Computed values

crystal	space group	lab value	functional	result
WO2Br2	Cc	-	r²SCAN+rVV10 shifted to the HSE06 gap	refractive index in the long-wavelength limit 2.45; electronic dielectric constant 5.99; index of refraction n for 589 nm light 2.91; Δn(λ → ∞) 0.552; birefringence value (Δn) at λ = 589 nm 1.133; optical absorption edge at 1 μm⁻¹ (direct transitions only) 2.31 eV
Sr2SnBiAs	P2_1/m	-	r²SCAN shifted to the HSE06 gap + spin-orbit coupling	refractive index in the long-wavelength limit 3.56; electronic dielectric constant 12.7; index of refraction n for 589 nm light 3.91; Δn(λ → ∞) 0.993; birefringence value (Δn) at λ = 589 nm 0.999; optical absorption edge at 1 μm⁻¹ (direct transitions only) 0.68 eV
LiYOSe	P4/nmm	-	r²SCAN shifted to the HSE06 gap	refractive index in the long-wavelength limit 2.24; electronic dielectric constant 5.02; index of refraction n for 589 nm light 2.33; Δn(λ → ∞) 0.099; birefringence value (Δn) at λ = 589 nm 0.117; reciprocal dispersive power 20
NaH2AsO4·H2O	P2_1/m	NaH2AsO4(H2O) (phase not stated): refractive index = 1.5535 (single listed value)	r²SCAN+rVV10 shifted to the HSE06 gap	refractive index in the long-wavelength limit 1.57; electronic dielectric constant 2.45; index of refraction n for 589 nm light 1.58; Δn(λ → ∞) 0.038; birefringence value (Δn) at λ = 589 nm 0.040; reciprocal dispersive power 62
WMoSe4	Cmm2	-	r²SCAN+rVV10 shifted to the HSE06 gap	refractive index in the long-wavelength limit 3.48; electronic dielectric constant 12.1; index of refraction n for 589 nm light 4.24; Δn(λ → ∞) 0.734; birefringence value (Δn) at λ = 589 nm 1.430; optical absorption edge at 1 μm⁻¹ (direct transitions only) 1.90 eV
C5H10N2S5	P-1	-	r²SCAN+rVV10 shifted to the HSE06 gap	refractive index in the long-wavelength limit 1.95; electronic dielectric constant 3.79; index of refraction n for 589 nm light 2.01; Δn(λ → ∞) 0.466; birefringence value (Δn) at λ = 589 nm 0.539; reciprocal dispersive power 19
Mn2FeGaO6	P1	-	r²SCAN+U shifted to the HSE06 gap	refractive index in the long-wavelength limit 2.39; electronic dielectric constant 5.73; index of refraction n for 589 nm light 2.68; Δn(λ → ∞) 0.192; birefringence value (Δn) at λ = 589 nm 0.425; optical absorption edge at 1 μm⁻¹ (direct transitions only) 1.82 eV
pyromorphite (Pb5(PO4)3Cl)	-	refractive index = 2.058 (pyromorphite, at 589 nm), size of the birefringence = 0.01 (pyromorphite, at 589 nm, uniaxial negative)	r²SCAN shifted to the HSE06 gap	refractive index in the long-wavelength limit 2.00; electronic dielectric constant 4.01; index of refraction n for 589 nm light 2.05; Δn(λ → ∞) 0.002; birefringence value (Δn) at λ = 589 nm 0.002; reciprocal dispersive power 32
K4ZnP2S8	P-1	-	r²SCAN+rVV10 shifted to the HSE06 gap	refractive index in the long-wavelength limit 2.03; electronic dielectric constant 4.12; index of refraction n for 589 nm light 2.10; Δn(λ → ∞) 0.095; birefringence value (Δn) at λ = 589 nm 0.106; reciprocal dispersive power 20
C26H20Mn2N4O12P2	P-1	-	r²SCAN+rVV10 shifted to the HSE06 gap	refractive index in the long-wavelength limit 1.76; electronic dielectric constant 3.09; index of refraction n for 589 nm light 1.80; Δn(λ → ∞) 0.401; birefringence value (Δn) at λ = 589 nm 0.455; reciprocal dispersive power 22
Mn3FeO8	R-3m	-	r²SCAN+U+rVV10 shifted to the HSE06 gap	refractive index in the long-wavelength limit 2.52; electronic dielectric constant 6.35; index of refraction n for 589 nm light 2.69; Δn(λ → ∞) 0.528; birefringence value (Δn) at λ = 589 nm 0.609; reciprocal dispersive power 11
AuInSe2	P-421m	-	r²SCAN+rVV10 shifted to the HSE06 gap	refractive index in the long-wavelength limit 2.76; electronic dielectric constant 7.60; index of refraction n for 589 nm light 3.06; Δn(λ → ∞) 0.015; birefringence value (Δn) at λ = 589 nm 0.104; optical absorption edge at 1 μm⁻¹ (direct transitions only) 2.62 eV
Ce4Y2O11	P-4m2	-	r²SCAN shifted to the HSE06 gap	refractive index in the long-wavelength limit 2.24; electronic dielectric constant 5.02; index of refraction n for 589 nm light 2.35; Δn(λ → ∞) 0.033; birefringence value (Δn) at λ = 589 nm 0.038; reciprocal dispersive power 15
HgCdS2	P-4m2	-	r²SCAN+rVV10 shifted to the HSE06 gap	refractive index in the long-wavelength limit 2.58; electronic dielectric constant 6.67; index of refraction n for 589 nm light 2.68; Δn(λ → ∞) 0.012; birefringence value (Δn) at λ = 589 nm 0.005; optical absorption edge at 1 μm⁻¹ (direct transitions only) 1.25 eV
KIn(CO3)2	R-3	-	r²SCAN shifted to the HSE06 gap	refractive index in the long-wavelength limit 1.62; electronic dielectric constant 2.61; index of refraction n for 589 nm light 1.63; Δn(λ → ∞) 0.169; birefringence value (Δn) at λ = 589 nm 0.179; reciprocal dispersive power 56
YSe2Cl2	C2/m	-	r²SCAN+rVV10 shifted to the HSE06 gap	refractive index in the long-wavelength limit 2.17; electronic dielectric constant 4.70; index of refraction n for 589 nm light 2.36; Δn(λ → ∞) 0.331; birefringence value (Δn) at λ = 589 nm 0.521; optical absorption edge at 1 μm⁻¹ (direct transitions only) 2.86 eV
Rb2KGdI6	C2	-	r²SCAN+rVV10 shifted to the HSE06 gap	refractive index in the long-wavelength limit 1.73; electronic dielectric constant 3.01; index of refraction n for 589 nm light 1.77; Δn(λ → ∞) 0.006; birefringence value (Δn) at λ = 589 nm 0.006; reciprocal dispersive power 29
beta-NaTiP2O7	-	-	r²SCAN+U shifted to the HSE06 gap	refractive index in the long-wavelength limit 1.64; electronic dielectric constant 2.69; index of refraction n for 589 nm light 1.66; Δn(λ → ∞) 0.046; birefringence value (Δn) at λ = 589 nm 0.052; reciprocal dispersive power 48
CdBr2	R-3m	-	r²SCAN+rVV10 shifted to the HSE06 gap	refractive index in the long-wavelength limit 2.00; electronic dielectric constant 3.99; index of refraction n for 589 nm light 2.05; Δn(λ → ∞) 0.029; birefringence value (Δn) at λ = 589 nm 0.031; reciprocal dispersive power 26
Ca4Nb2O9	P2_1/c	-	r²SCAN shifted to the HSE06 gap	refractive index in the long-wavelength limit 2.04; electronic dielectric constant 4.16; index of refraction n for 589 nm light 2.09; Δn(λ → ∞) 0.034; birefringence value (Δn) at λ = 589 nm 0.038; reciprocal dispersive power 29
RbY(SeO3)2	Pnma	-	r²SCAN shifted to the HSE06 gap	refractive index in the long-wavelength limit 1.74; electronic dielectric constant 3.03; index of refraction n for 589 nm light 1.77; Δn(λ → ∞) 0.102; birefringence value (Δn) at λ = 589 nm 0.110; reciprocal dispersive power 41
Rb4PaU3S12	Im-3m	-	r²SCAN+rVV10 shifted to the HSE06 gap	refractive index in the long-wavelength limit 2.75; electronic dielectric constant 7.59; index of refraction n for 589 nm light 2.95; optical absorption edge at 1 μm⁻¹ (direct transitions only) 1.64 eV; calculated absorption onset relative to the band gap 0.00 eV; optical absorption edge at 10 μm⁻¹ (direct transitions only) 1.74 eV
CaCu3Ga2Ta2O12	Pn-3	-	r²SCAN shifted to the HSE06 gap	refractive index in the long-wavelength limit 2.09; electronic dielectric constant 4.38; index of refraction n for 589 nm light 2.14; reciprocal dispersive power 30; optical absorption edge at 1 μm⁻¹ (direct transitions only) 3.84 eV; calculated absorption onset relative to the band gap 0.01 eV
Li6CoO4	P42/nmc	-	r²SCAN+U shifted to the HSE06 gap	refractive index in the long-wavelength limit 1.71; electronic dielectric constant 2.93; index of refraction n for 589 nm light 1.74; Δn(λ → ∞) 0.023; birefringence value (Δn) at λ = 589 nm 0.025; reciprocal dispersive power 36
InGaCrF6	C2	-	r²SCAN+U shifted to the HSE06 gap	refractive index in the long-wavelength limit 1.58; electronic dielectric constant 2.49; index of refraction n for 589 nm light 1.60; Δn(λ → ∞) 0.013; birefringence value (Δn) at λ = 589 nm 0.015; reciprocal dispersive power 30
jeppeite (K2Ti6O13)	C2/m	-	r²SCAN shifted to the HSE06 gap	refractive index in the long-wavelength limit 2.10; electronic dielectric constant 4.43; index of refraction n for 589 nm light 2.17; Δn(λ → ∞) 0.108; birefringence value (Δn) at λ = 589 nm 0.120; reciprocal dispersive power 23
CaNi2(AsO4)2	R-3	-	r²SCAN+U shifted to the HSE06 gap	refractive index in the long-wavelength limit 1.87; electronic dielectric constant 3.51; index of refraction n for 589 nm light 1.90; Δn(λ → ∞) 0.012; birefringence value (Δn) at λ = 589 nm 0.014; reciprocal dispersive power 40
NaCa2BiCl8	P2/m	-	r²SCAN+rVV10 shifted to the HSE06 gap	refractive index in the long-wavelength limit 1.82; electronic dielectric constant 3.32; index of refraction n for 589 nm light 1.87; Δn(λ → ∞) 0.035; birefringence value (Δn) at λ = 589 nm 0.036; reciprocal dispersive power 25
Sr2SnSbP	P21/m	-	r²SCAN+rVV10 shifted to the HSE06 gap	refractive index in the long-wavelength limit 3.14; electronic dielectric constant 9.83; index of refraction n for 589 nm light 4.29; Δn(λ → ∞) 0.497; birefringence value (Δn) at λ = 589 nm 1.494; optical absorption edge at 1 μm⁻¹ (direct transitions only) 1.36 eV
melanothallite (Cu2OCl2)	-	-	r²SCAN shifted to the HSE06 gap	refractive index in the long-wavelength limit 2.07; electronic dielectric constant 4.27; index of refraction n for 589 nm light 2.18; Δn(λ → ∞) 0.153; birefringence value (Δn) at λ = 589 nm 0.177; reciprocal dispersive power 10
RbBBr3	Pnnm	-	r²SCAN+rVV10 shifted to the HSE06 gap	refractive index in the long-wavelength limit 1.81; electronic dielectric constant 3.28; index of refraction n for 589 nm light 1.84; Δn(λ → ∞) 0.070; birefringence value (Δn) at λ = 589 nm 0.076; reciprocal dispersive power 37
HP2-SiS2	P2_1/c	-	r²SCAN shifted to the HSE06 gap	refractive index in the long-wavelength limit 2.18; electronic dielectric constant 4.76; index of refraction n for 589 nm light 2.25; Δn(λ → ∞) 0.075; birefringence value (Δn) at λ = 589 nm 0.080; reciprocal dispersive power 23